Task: estimate the LDA+U result for hexagonal gold rhodium oxide (AuRhO$_2$) (space group P6$_3$/mmc).
Answer: mean electron mass 0.53 electron masses

Task: estimate the r2SCAN+rVV10 result for orthorhombic barium strontium bismuth oxide (Ba$_3$SrBi$_2$O) (space group Immm).
Answer: mean electron mass 0.19 electron masses

Task: estimate the DFT-PBEsol result for AuRhS2 (space group R-3m).
Answer: mean electron mass 0.33 electron masses

Q: What does DFT (LDA) give for hexagonal B$_2$Cl$_3$I$_3$ (space group P-6) (remark: doubtful: it relaxed to a cell whose proportions differ from the given one's by over 8%)?
A: The mean electron mass is 1.92 electron masses.